Relaxed structures from a DFT study of a Si vacancy near the interface of SiO2 on relaxed Si0.25Ge0.75(001)

They can include metastable forms and reference structures, such as a clean host or a free molecule. Learned potentials proposed many of the starting structures, and made any amorphous part.

A periodic cell (Ge140H8O144Si131, charge +1, net moment 1 μB), relaxed in HSE06:
423
Lattice="11.2212 11.2212 0 -11.2212 11.2212 0 0.0683 0.5976 30.4881" pbc="T T T"
O -0.671 5.595 0.133
O -0.663 16.792 0.118
O -0.101 0.303 0.378
O -0.094 11.529 0.368
Ge 1.657 7.424 0.498
O -5.848 9.286 0.465
O 5.373 9.284 0.472
O -7.644 11.103 0.458
O 3.576 11.099 0.481
Ge -4.554 12.384 0.496
Ge 6.651 12.386 0.526
Ge 1.656 18.629 0.495
Si 4.787 4.819 0.722
Si -4.545 6.368 0.747
Si 4.785 16.034 0.729
Si -4.542 17.591 0.743
Si 0.961 1.472 0.8
Si -1.146 10.364 0.826
Si 10.069 10.357 0.833
Si 0.963 12.697 0.805
Si -1.591 4.504 0.905
Si -1.591 15.713 0.897
Si -5.349 8.359 1.723
Si 5.881 8.362 1.728
Si -8.473 11.586 1.815
Si 2.744 11.592 1.833
Ge 2.893 5.808 1.874
Ge -5.566 14.145 1.923
Ge 2.891 17.02 1.879
Ge 0.083 8.64 1.974
Ge -2.89 11.403 2.028
Ge 8.331 11.403 2.04
Ge 5.637 14.146 1.955
Ge 0.085 19.848 1.969
Ge -0.17 3.034 2.101
Ge -0.174 14.251 2.105
Ge -2.919 5.747 2.347
Ge -2.913 16.962 2.336
Ge 1.447 4.403 3.333
Ge -6.944 7.259 3.281
Ge 4.274 7.272 3.281
Ge -4.172 9.807 3.319
Ge 7.044 9.81 3.337
Ge -9.651 10.014 3.312
Ge 1.562 10.025 3.329
Ge -7.068 12.823 3.322
Ge 1.444 15.61 3.342
Ge -1.376 7.279 3.44
Ge 4.124 12.829 3.364
Ge -1.374 18.484 3.437
Ge -1.523 1.603 3.511
Ge -1.53 12.82 3.511
Ge -4.22 15.398 3.58
Ge 7 15.399 3.594
Ge 0.029 0.137 4.733
Si -8.324 8.611 4.748
Ge -5.652 11.29 4.668
Ge 5.577 11.31 4.691
Si 2.81 2.995 4.756
Ge 5.557 5.746 4.771
Ge 0.02 5.78 4.781
Si 2.899 8.623 4.76
Si 8.476 8.608 4.845
Ge 0.012 11.363 4.758
Si 2.77 14.222 4.816
Ge 0.024 16.992 4.786
Ge 5.55 16.96 4.781
Si -2.766 8.613 4.852
Si -2.793 2.933 4.995
Si -2.805 14.151 4.993
Ge 1.424 1.586 6.134
Si 4.149 4.384 6.15
Ge -4.175 7.143 6.143
Ge 1.459 7.226 6.13
Ge 7.021 7.169 6.149
Si -7.001 9.959 6.146
Ge 1.464 18.433 6.13
Si -1.368 4.375 6.201
Si -1.375 9.99 6.184
Si 4.21 9.986 6.156
Si 9.857 9.987 6.17
Ge -4.232 12.67 6.172
Ge 6.987 12.702 6.197
Ge 1.344 12.814 6.215
Si -1.371 15.577 6.206
Si 4.16 15.581 6.177
Ge -5.618 8.557 7.526
Ge 5.624 8.616 7.549
Ge -8.383 11.363 7.537
Ge -5.681 14.128 7.507
Ge 0.023 2.979 7.569
Ge -2.767 5.753 7.581
Ge 2.81 5.769 7.572
Ge 0.01 8.598 7.572
Ge -2.785 11.339 7.617
Ge 8.465 11.343 7.585
Ge 2.827 11.387 7.563
Ge 5.58 14.183 7.556
Ge -2.71 17.006 7.577
Ge 2.8 16.973 7.57
Ge 0.028 19.824 7.557
Ge -0.114 14.191 7.713
Ge -4.337 15.688 8.816
Ge -1.383 1.578 8.995
Ge 1.435 4.35 9.006
Ge -1.398 7.188 9.007
Ge 4.204 7.22 8.958
Ge -4.187 9.897 8.972
Ge -9.765 9.969 9.003
Ge 1.422 9.995 9
Ge 7.058 9.955 9.009
Ge -7.032 12.779 9.014
Ge 4.194 12.809 9.019
Ge 7.049 15.544 8.987
Ge 1.414 15.569 9.024
Ge -1.373 18.441 9.027
Ge 4.205 18.396 8.977
Ge -1.665 12.85 9.223
Ge -0.002 5.738 10.401
Si -8.344 8.596 10.388
Si -2.79 8.577 10.4
Si 2.839 8.601 10.414
Ge -5.526 11.389 10.365
Ge -0.023 11.411 10.44
Ge 5.641 11.388 10.403
Si -8.374 14.213 10.399
Si 2.834 14.214 10.418
Si 8.47 14.187 10.391
Ge -5.61 17.007 10.429
Ge 0.008 16.977 10.416
Ge 5.611 16.969 10.376
Si -2.786 19.815 10.413
Ge 0.033 22.605 10.411
Ge -3.903 12.875 11.536
Si -1.387 9.927 11.743
Si -6.945 9.979 11.737
Si -1.403 21.196 11.739
Si -1.394 4.327 11.774
Ge 1.465 7.137 11.76
Ge -4.188 7.168 11.77
Si 4.248 9.969 11.753
Ge -9.754 12.833 11.801
Ge 1.454 12.833 11.817
Ge 7.085 12.82 11.797
Ge -1.445 15.542 11.795
Si -6.992 15.573 11.761
Si 4.217 15.588 11.767
Ge -4.151 18.402 11.82
Ge 1.477 18.394 11.774
Ge -5.412 14.289 13.034
Ge -2.79 5.716 13.147
Ge -0.017 8.522 13.102
Ge -8.277 11.392 13.126
Ge -2.675 11.396 13.129
Ge -0.027 19.78 13.085
Ge 0.028 3.015 13.219
Ge 2.852 5.71 13.21
Ge -5.621 8.58 13.176
Ge 5.591 8.585 13.198
Ge 2.915 11.383 13.154
Ge 8.496 11.37 13.187
Ge 5.659 14.279 13.166
Ge 2.845 16.941 13.211
Si -2.785 16.977 13.177
Ge 0.05 14.241 13.256
Ge 1.409 9.951 14.419
Ge 1.423 21.19 14.408
Ge -4.108 9.946 14.524
Ge -6.774 12.825 14.487
Ge -1.374 18.318 14.54
Ge -1.373 7.076 14.554
Ge 4.145 7.201 14.639
Ge 7.103 9.924 14.583
Ge -1.349 12.82 14.643
Ge 4.347 12.827 14.581
Ge 9.853 12.827 14.636
Ge 4.153 18.425 14.636
Ge 1.47 4.341 14.719
Ge -4.172 15.706 14.65
Ge 7.009 15.678 14.685
Ge 1.482 15.583 14.755
Si -2.695 8.544 15.903
Si 2.666 8.602 15.932
Ge 0.112 11.337 15.95
Si -2.689 19.759 15.935
Si 2.677 19.832 15.919
Ge 0.125 22.585 15.93
Ge -5.415 11.379 15.961
Ge 5.768 11.37 15.996
Si -8.247 14.103 15.964
Si 8.439 14.241 15.994
Si -2.765 14.254 15.978
Ge 0.028 5.806 16.139
Ge 5.595 5.929 16.12
Si 2.917 14.098 16.057
Ge 0.023 17.052 16.134
Ge 5.583 17.151 16.14
Ge -7.408 10.393 16.991
Ge 3.784 10.378 17.034
Si -0.9 9.512 17.102
Si -9.117 12.106 17.065
Si 2.065 12.09 17.124
Si -0.882 20.761 17.097
Si 0.831 7.831 17.26
Si -3.981 12.788 17.327
Si 7.22 12.78 17.345
Si 0.839 19.074 17.255
Si -4.145 7.405 17.413
Si 7.085 7.39 17.423
Si -6.916 15.521 17.353
Si 4.289 15.532 17.391
Ge -1.298 4.195 17.495
Ge -1.293 15.432 17.493
H -0.285 3.146 17.974
H -0.268 14.39 17.962
O -3.427 6.298 18.349
O -2.786 12.141 18.278
O 8.419 12.144 18.298
O -3.455 17.488 18.369
O 3.311 5.066 18.453
O 6.51 8.54 18.454
O -4.712 8.553 18.451
H 3.984 10.022 18.503
H -7.192 10.064 18.464
Si -5.646 13.901 18.527
Si 5.554 13.895 18.548
O 3.314 16.315 18.495
O -1.336 9.947 18.63
O -1.304 21.201 18.627
O -9.322 12.07 18.718
O 1.87 12.038 18.779
O 1.022 7.712 18.906
O 1.025 18.945 18.902
O -6.83 12.847 18.952
O 4.363 12.841 18.957
Si -2.325 5.505 19.219
Si -2.321 16.728 19.229
Si -2.206 11.092 19.368
Si 9.022 11.098 19.376
O 0.918 5.225 19.621
O 0.911 16.464 19.641
Si 2.408 4.635 19.729
Si -8.268 12.822 19.691
Si 2.933 12.826 19.713
O 2.309 3.056 19.844
O -1.258 6.593 19.788
O 2.283 14.283 19.827
Si 2.397 15.863 19.753
O -1.263 17.839 19.77
Si -4.56 9.168 19.945
Si 6.67 9.159 19.946
O -4.977 14.417 19.904
O 6.218 14.385 19.938
Si 0.342 6.698 19.972
O -3.513 10.392 20.023
O 7.732 10.367 20.027
Si 0.337 17.941 19.971
O -3.076 4.83 20.49
O -6.01 9.69 20.471
O 5.228 9.702 20.474
O -1.241 11.836 20.456
O 9.975 11.849 20.47
O -3.052 16.058 20.517
O -4.068 8.023 20.995
O 7.15 8.01 20.997
Si -4.498 15.495 20.986
Si 6.713 15.485 20.991
O -5.621 16.654 21.048
O 3.011 5.154 21.118
O -8.024 12.209 21.145
O 5.59 16.644 21.052
O 3.194 12.252 21.181
O 2.998 16.352 21.155
O 3.998 7.531 21.275
O 3.985 18.736 21.274
O 0.69 7.133 21.48
O 0.674 18.382 21.48
Si 4.239 5.993 21.698
Si -6.794 9.002 21.721
Si 4.441 9.017 21.723
Si 4.233 17.202 21.71
Si -0.645 11.477 21.931
Si 10.575 11.487 21.942
O -8.086 9.839 22.181
O 3.149 9.857 22.177
O -1.144 9.965 22.163
O -10.257 11.479 22.167
O 0.964 11.472 22.172
O -1.144 21.196 22.175
Si -8.651 11.355 22.352
Si 2.571 11.365 22.367
O -4.368 14.719 22.381
O 6.869 14.727 22.392
Si -4.282 8.014 22.604
Si 6.942 8.009 22.606
O -5.677 8.811 22.903
O 5.557 8.823 22.907
O -1.3 12.473 23.013
O 9.928 12.481 23.03
Si 0.51 6.899 23.064
Si 0.514 18.135 23.066
O -4.326 6.504 23.16
O -4.34 17.723 23.166
O 4.204 5.828 23.304
O 4.219 17.05 23.317
O -0.189 5.483 23.387
O -3.072 8.709 23.363
O 8.165 8.685 23.357
O -0.192 16.721 23.383
Si -1.548 9.153 23.484
Si -1.543 20.377 23.492
O -0.479 7.989 23.695
O -0.455 19.233 23.715
O 1.926 7.006 23.816
O -8.108 11.882 23.783
O 3.111 11.877 23.804
O 1.938 18.224 23.805
Si -4.64 14.278 23.904
Si 6.584 14.28 23.912
O -6.005 13.442 24.058
O 5.218 13.443 24.061
Si -1.872 13.185 24.341
O -3.48 13.251 24.343
O -1.324 3.458 24.396
Si 9.351 13.186 24.361
O 7.743 13.253 24.355
O -1.329 14.681 24.357
Si 3.209 6.309 24.487
Si 3.212 17.527 24.492
Si -1.078 16.225 24.639
Si -1.075 5.006 24.651
Si -4.047 5.934 24.654
Si -4.049 17.152 24.657
O -2.448 5.836 24.821
O -1.532 10.065 24.778
O -4.658 15.651 24.783
O 6.563 15.655 24.788
O -2.45 17.056 24.818
O -1.56 21.289 24.786
Si -7.13 12.605 24.855
Si 4.097 12.606 24.867
O 2.805 5.021 25.355
O 3.946 7.39 25.429
O 2.8 16.238 25.355
O 3.94 18.606 25.442
O -4.689 6.994 25.71
O 6.535 6.99 25.717
O -1.402 12.44 25.699
O 9.815 12.434 25.717
O -8.019 13.669 25.672
O 3.208 13.669 25.684
O -6.476 11.578 25.942
O -0.251 5.194 26.02
Si -0.989 10.911 25.996
Si 10.22 10.902 26.005
O 4.757 11.583 25.953
O -0.258 16.388 26.013
O 0.622 10.779 26.115
O 0.611 21.981 26.116
Si 3.221 3.875 26.401
Si -6.025 7.594 26.438
Si 5.195 7.595 26.435
Si 3.223 15.1 26.406
O -6 9.16 26.864
O 5.223 9.16 26.869
O -6.571 15.408 27.081
O 4.654 15.416 27.081
Si -6.717 10.581 27.209
Si 4.509 10.582 27.217
O -1.637 10.306 27.351
O 9.575 10.296 27.36
O -8.322 10.425 27.376
O 2.905 10.428 27.377
Si -9.803 11.017 27.498
Si 1.426 11.025 27.5
O 2.182 3.832 27.611
Si -0.495 5.083 27.601
O 2.187 15.06 27.619
Si -0.498 16.298 27.596
O 5.003 6.713 27.779
O -9.901 12.591 27.797
O 1.333 12.597 27.809
O 5.016 17.937 27.786
O -1.996 5.584 27.966
O -1.999 16.799 27.961
O -0.286 3.553 28.13
O -0.28 14.775 28.141
Si -5.991 16.389 28.216
Si 5.237 16.39 28.221
O 0.577 6.078 28.31
O 0.572 17.306 28.289
Si 1.167 2.858 28.371
Si 1.175 14.085 28.382
O -4.431 15.983 28.35
O 6.796 15.979 28.354
Si -0.92 9.754 28.688
O 0.637 10.231 28.671
O -6.191 11.157 28.652
O 5.028 11.156 28.664
Si -0.926 20.97 28.696
O 0.631 21.449 28.675
O -0.876 8.157 28.857
O -0.883 19.374 28.868
Si -3.156 5.433 29.076
Si -3.159 16.653 29.072
Si 0.165 7.084 29.511
Si 0.165 18.297 29.504
H -3.797 13.541 29.744
O -6.711 16.208 29.654
O 4.518 16.203 29.658
O -3.697 6.826 29.755
H 7.404 13.563 29.78
O -3.695 18.048 29.751
O 1.538 2.822 29.937
O -1.726 10.379 29.935
O 9.489 10.377 29.941
O 1.549 14.053 29.947
O -2.555 4.482 30.265
Si -6.128 11.322 30.285
Si 5.089 11.323 30.298
O -2.562 15.698 30.259
H 2.734 9.039 30.456
H 2.736 20.246 30.461

A periodic cell (Ge140H8O144Si131), relaxed in HSE06:
423
Lattice="11.2212 11.2212 0 -11.2212 11.2212 0 0.0683 0.5976 30.4881" pbc="T T T"
O -0.668 5.599 0.133
O -0.654 16.785 0.118
O -0.081 0.307 0.389
O -0.092 11.535 0.372
Ge 1.667 7.422 0.514
O -5.834 9.289 0.469
O 5.375 9.283 0.477
O -7.627 11.111 0.473
O 3.579 11.102 0.482
Ge -4.543 12.39 0.509
Ge 6.651 12.392 0.53
Ge 1.659 18.634 0.509
Si 4.8 4.822 0.736
Si 4.788 16.041 0.741
Si 0.98 1.477 0.815
Si -4.537 6.373 0.762
Si -1.142 10.369 0.838
Si 10.081 10.365 0.843
Si 0.966 12.701 0.814
Si -4.532 17.596 0.756
Si -1.575 4.505 0.917
Si -1.586 15.714 0.906
Si -5.339 8.369 1.736
Si 5.89 8.367 1.739
Si -8.454 11.594 1.834
Si 2.746 11.591 1.838
Ge 2.912 5.812 1.893
Ge -5.55 14.151 1.941
Ge 2.892 17.024 1.894
Ge 0.089 8.643 1.983
Ge -2.881 11.409 2.045
Ge 8.341 11.416 2.041
Ge 5.631 14.147 1.965
Ge 0.088 19.852 1.984
Ge -0.135 3.049 2.118
Ge -0.171 14.253 2.119
Ge -2.903 16.963 2.348
Ge -2.909 5.741 2.356
Ge -6.937 7.266 3.287
Ge 4.296 7.269 3.302
Ge -4.164 9.818 3.342
Ge 7.056 9.823 3.337
Ge -9.64 10.02 3.318
Ge 1.568 10.027 3.34
Ge -7.046 12.829 3.349
Ge 1.495 4.4 3.373
Ge -1.363 7.271 3.446
Ge 4.115 12.831 3.376
Ge 1.439 15.618 3.362
Ge -1.507 1.617 3.509
Ge -1.525 12.826 3.533
Ge -1.37 18.486 3.456
Ge -4.205 15.402 3.604
Ge 7.002 15.396 3.598
Ge 0.053 0.162 4.733
Ge -5.624 11.315 4.711
Ge 5.578 11.315 4.692
Si 2.889 3.015 4.822
Ge 0.041 5.778 4.789
Ge 5.585 5.756 4.808
Si -8.313 8.62 4.755
Si 2.91 8.623 4.765
Ge 0.014 11.358 4.772
Si 2.75 14.215 4.835
Ge 0.018 16.991 4.817
Ge 5.548 16.953 4.782
Si -2.757 8.601 4.855
Si 8.48 8.623 4.853
Si -2.783 2.935 4.998
Si -2.79 14.157 5.023
Ge 1.458 1.6 6.143
Ge -4.171 7.13 6.141
Ge 1.49 7.208 6.138
Ge 1.468 18.448 6.134
Si -1.354 4.372 6.203
Ge 7.05 7.187 6.172
Si -6.987 9.965 6.156
Si -1.362 9.965 6.191
Si 4.212 9.995 6.159
Si 9.87 10.016 6.156
Ge -4.212 12.7 6.244
Ge 6.99 12.707 6.195
Si 4.151 15.579 6.178
Ge 1.309 12.82 6.253
Si -6.95 15.591 6.256
Si -1.392 15.601 6.259
Ge -5.624 8.531 7.523
Ge 5.623 8.629 7.547
Ge -8.334 11.398 7.55
Ge 0.054 19.878 7.543
Ge 0.044 2.985 7.573
Ge -2.761 5.744 7.58
Ge 2.854 5.769 7.587
Ge 0.029 8.572 7.568
Ge -2.775 11.296 7.622
Ge 2.816 11.384 7.564
Ge 8.471 11.355 7.584
Ge 5.574 14.182 7.553
Ge -2.751 17.029 7.621
Ge 2.78 16.962 7.57
Ge -5.47 14.22 7.711
Ge -0.185 14.168 7.774
Ge -1.373 1.586 8.991
Ge 1.467 4.346 9.008
Ge -1.386 7.17 9.007
Ge 4.236 7.224 8.98
Ge -4.191 9.859 8.967
Ge -9.736 10.004 9
Ge 1.436 9.963 9
Ge 7.056 9.971 9.004
Ge -6.961 12.808 9.026
Ge 4.18 12.814 9.014
Ge 7.047 15.539 8.983
Ge 1.377 15.569 9.024
Ge 4.191 18.38 8.974
Ge -1.365 18.504 8.977
Ge -1.723 12.75 9.317
Ge -3.907 15.595 9.253
Ge 0.015 5.723 10.399
Si -2.787 8.548 10.398
Si -8.355 8.588 10.382
Si 2.852 8.591 10.406
Si 8.434 8.614 10.408
Ge -5.53 11.34 10.369
Ge -0.018 11.342 10.428
Ge 5.631 11.399 10.397
Si -8.338 14.215 10.406
Si 2.807 14.214 10.406
Si 8.471 14.187 10.389
Ge -5.566 17.022 10.387
Ge -0.024 17.027 10.374
Ge 5.602 16.957 10.372
Ge 0.044 22.619 10.412
Ge -3.809 12.77 11.455
Ge -1.682 15.631 11.552
Si -6.95 9.951 11.734
Si 4.221 9.995 11.747
Si -6.935 15.584 11.738
Si -1.407 21.216 11.729
Si -1.387 4.32 11.771
Ge -4.193 7.148 11.768
Ge 1.49 7.115 11.756
Ge 7.015 7.243 11.818
Si -1.374 9.874 11.755
Ge -9.733 12.841 11.797
Ge 1.404 12.832 11.782
Ge 7.076 12.827 11.792
Si 4.195 15.581 11.755
Ge 1.449 18.402 11.759
Ge -5.35 14.244 12.959
Ge -2.792 5.699 13.145
Ge -0.006 8.475 13.103
Ge -2.697 11.319 13.13
Ge -8.267 11.384 13.118
Ge 2.875 11.403 13.14
Ge -0.127 14.253 13.081
Si -2.836 17.026 13.137
Ge -0.037 19.797 13.075
Ge 0.039 3.013 13.217
Ge 2.886 5.69 13.197
Ge -5.638 8.548 13.176
Ge 5.562 8.634 13.205
Ge 8.49 11.381 13.183
Ge 5.64 14.279 13.158
Ge 2.808 16.933 13.184
Ge 1.398 9.94 14.405
Ge -6.738 12.822 14.448
Ge 1.423 21.192 14.399
Ge -4.119 9.895 14.533
Ge -1.399 18.329 14.508
Ge -1.372 7.048 14.559
Ge 4.14 7.209 14.631
Ge 7.086 9.949 14.585
Ge -1.388 12.808 14.588
Ge 4.316 12.833 14.567
Ge 9.854 12.83 14.629
Ge 1.368 15.565 14.642
Ge -4.177 15.697 14.605
Ge 4.123 18.402 14.623
Ge 1.49 4.337 14.71
Ge 6.995 15.669 14.679
Si -2.704 8.507 15.91
Si 2.658 8.603 15.927
Ge 0.088 11.339 15.911
Ge -5.413 11.364 15.947
Si -8.224 14.089 15.937
Si -2.778 14.249 15.945
Si -2.706 19.765 15.919
Si 2.667 19.825 15.909
Ge 0.123 22.584 15.922
Ge 5.747 11.389 15.995
Si 2.834 14.103 15.992
Si 8.433 14.238 15.987
Ge 0.039 5.791 16.138
Ge 5.595 5.922 16.093
Ge -0.008 17.052 16.092
Ge 5.558 17.141 16.128
Ge -7.409 10.383 16.977
Ge 3.763 10.39 17.026
Si -9.112 12.1 17.048
Si -0.913 9.513 17.082
Si 2.032 12.094 17.097
Si -0.891 20.758 17.081
Si 0.825 19.062 17.235
Si 0.821 7.833 17.252
Si -3.984 12.785 17.309
Si 7.206 12.791 17.341
Si -6.914 15.518 17.334
Si 4.228 15.522 17.339
Si -4.158 7.38 17.414
Si 7.075 7.385 17.406
Ge -1.299 4.186 17.487
Ge -1.308 15.429 17.46
H -0.272 14.399 17.933
H -0.302 3.128 17.981
O -2.786 12.155 18.272
O 8.393 12.151 18.309
O 3.306 5.059 18.435
O -3.457 6.267 18.358
O 6.497 8.533 18.445
O -3.465 17.488 18.36
O -4.716 8.536 18.453
H 3.955 10.041 18.499
H -7.199 10.055 18.453
Si -5.648 13.899 18.511
Si 5.514 13.902 18.508
O 3.283 16.299 18.476
O -1.332 9.961 18.614
O -1.317 21.206 18.611
O -9.322 12.07 18.704
O 1.838 12.056 18.756
O 1.001 7.714 18.903
O -6.833 12.845 18.938
O 4.34 12.833 18.933
O 1.011 18.921 18.883
Si -2.335 5.484 19.211
Si -2.33 16.718 19.208
Si -2.206 11.1 19.354
Si 9.01 11.096 19.368
O 0.915 5.223 19.609
Si 2.406 4.633 19.712
Si -8.27 12.823 19.675
Si 2.915 12.817 19.696
Si 2.386 15.855 19.749
O 0.896 16.446 19.651
O 2.305 3.055 19.835
O -1.273 6.577 19.783
O -1.275 17.826 19.763
Si 6.662 9.15 19.935
Si -4.556 9.166 19.937
O 2.281 14.276 19.852
O -4.989 14.405 19.899
O 6.147 14.433 19.898
Si 0.328 6.691 19.962
O -3.512 10.392 20.005
O 7.727 10.355 20.023
Si 0.324 17.928 19.961
O -3.083 4.8 20.483
O -6.004 9.694 20.469
O 5.223 9.696 20.47
O -1.247 11.835 20.454
O 9.966 11.842 20.465
O -3.059 16.045 20.497
O -4.058 8.032 20.997
O 7.142 8.002 20.989
Si -4.502 15.486 20.974
Si 6.687 15.491 20.968
O -5.623 16.647 21.044
O 3.009 5.153 21.102
O -8.024 12.215 21.134
O 3.003 16.36 21.14
O 5.596 16.68 21.051
O 3.186 12.221 21.155
O 3.998 7.526 21.274
O 3.971 18.75 21.27
O 0.674 7.12 21.474
O 0.664 18.376 21.471
Si 4.236 5.986 21.69
Si -6.792 9.01 21.717
Si 4.44 9.012 21.721
Si 4.228 17.217 21.701
Si -0.65 11.477 21.928
Si 10.575 11.487 21.935
O 3.147 9.847 22.186
O -8.081 9.851 22.181
O -1.152 9.966 22.166
O -10.256 11.484 22.157
O 0.96 11.465 22.17
O -1.138 21.195 22.176
Si -8.65 11.366 22.345
Si 2.567 11.358 22.36
O -4.365 14.716 22.374
O 6.826 14.711 22.362
Si -4.279 8.018 22.604
Si 6.941 8.005 22.598
O -5.677 8.809 22.901
O 5.558 8.821 22.904
O -1.298 12.476 23.013
O 9.933 12.481 23.026
Si 0.504 6.892 23.06
Si 0.51 18.128 23.057
O -4.315 6.507 23.158
O -4.34 17.721 23.163
O 4.198 5.818 23.296
O 8.166 8.682 23.346
O 4.216 17.059 23.308
O -0.196 5.478 23.395
O -3.075 8.715 23.372
O -0.199 16.716 23.38
Si -1.548 9.153 23.487
Si -1.542 20.373 23.49
O -0.481 7.987 23.691
O -0.457 19.227 23.711
O 1.923 6.997 23.809
O -8.111 11.893 23.778
O 3.104 11.884 23.794
O 1.932 18.214 23.8
Si -4.64 14.277 23.896
Si 6.572 14.277 23.889
O -6.004 13.44 24.053
O 5.211 13.438 24.06
Si -1.871 13.184 24.343
O -3.479 13.252 24.338
O 7.737 13.254 24.324
O -1.329 3.454 24.401
Si 9.344 13.183 24.353
O -1.327 14.679 24.369
Si 3.207 6.303 24.482
Si 3.21 17.526 24.488
Si -1.079 16.226 24.643
Si -1.078 5.002 24.662
Si -4.048 5.932 24.651
Si -4.052 17.151 24.654
O -2.452 5.831 24.834
O -1.523 10.061 24.784
O -4.66 15.649 24.777
O 6.561 15.652 24.766
O -2.453 17.054 24.819
O -1.561 21.279 24.789
Si -7.128 12.606 24.855
Si 4.09 12.603 24.865
O 2.809 5.018 25.356
O 3.945 7.387 25.421
O 2.811 16.233 25.352
O 3.933 18.606 25.442
O -4.698 6.989 25.705
O 6.531 6.988 25.713
O -1.408 12.436 25.7
O 9.792 12.427 25.712
O -8.011 13.67 25.677
O 3.21 13.668 25.69
O -6.473 11.577 25.939
O 4.75 11.578 25.95
O -0.253 5.186 26.029
Si -0.988 10.91 26.003
Si 10.214 10.899 26.006
O -0.257 16.4 26.014
O 0.624 10.786 26.122
O 0.606 21.993 26.114
Si 3.226 3.877 26.407
Si -6.03 7.593 26.437
Si 5.191 7.593 26.432
Si 3.231 15.1 26.412
O -6.004 9.16 26.863
O 5.217 9.158 26.865
O -6.567 15.41 27.089
O 4.661 15.417 27.087
Si -6.717 10.583 27.212
Si 4.508 10.582 27.221
O -1.634 10.306 27.358
O 9.576 10.292 27.363
O -8.323 10.433 27.368
O 2.904 10.432 27.382
Si -9.804 11.024 27.496
Si 1.427 11.034 27.508
O 2.186 3.834 27.615
Si -0.491 5.087 27.613
O 2.195 15.066 27.624
Si -0.494 16.31 27.599
O 5 6.714 27.777
O -9.902 12.597 27.797
O 1.337 12.607 27.812
O 5.017 17.936 27.786
O -1.993 5.587 27.976
O -1.996 16.806 27.965
O -0.279 3.558 28.147
O -0.274 14.785 28.14
Si -5.986 16.393 28.225
Si 5.243 16.392 28.23
O 0.581 6.086 28.312
O 0.577 17.318 28.289
Si 1.174 2.861 28.383
Si 1.18 14.094 28.389
O -4.425 15.992 28.351
O 6.803 15.983 28.363
Si -0.917 9.76 28.699
O 0.638 10.243 28.679
O -6.192 11.156 28.655
O 5.031 11.153 28.666
Si -0.922 20.974 28.703
O 0.636 21.451 28.67
O -0.866 8.164 28.864
O -0.88 19.378 28.88
Si -3.148 5.433 29.092
Si -3.153 16.659 29.08
Si 0.176 7.09 29.52
Si 0.172 18.302 29.514
O -6.7 16.214 29.663
O 4.523 16.211 29.665
O -3.692 6.826 29.767
H -3.783 13.542 29.756
H 7.385 13.574 29.777
O -3.689 18.054 29.758
O 1.555 2.82 29.944
O -1.724 10.385 29.944
O 9.501 10.392 29.945
O 1.548 14.06 29.954
O -2.541 4.481 30.275
Si -6.116 11.327 30.293
Si 5.093 11.322 30.305
O -2.557 15.703 30.263
H 2.743 9.036 30.463
H 2.738 20.248 30.465
